First-principles data

When RuCp2 adsorbed on amorphous SiO2 with 2.1 OSiMe3 and 2.1 OH per nm² (molecular adsorbate, areal density 0.69 nm⁻²) is calculated with ωB97M-V//r2SCAN+rVV10 (remark: not checked against measurements; distant slab atoms move, so it may depend on the cell's size; one small patch, and a learned potential made the glass; the surface is metastable, as it has a lower form), the E$_{ads}$ (negative for stable adsorption) is -0.99 eV.